W3Al8, (100)-oriented slab, approximately 13 Å in thickness, {320}-oriented in the parent tetragonal frame, cobalt in place of the outermost aluminum by HSE06 -> magnetic moment 0.1 μB/atom
TiGa(001) slab [I4_1/amd], 19.2 Å thick by SCAN+rVV10 (remark: doubtful: it includes the strain energy of another functional's geometry) -> surface energy 1.7 J/m2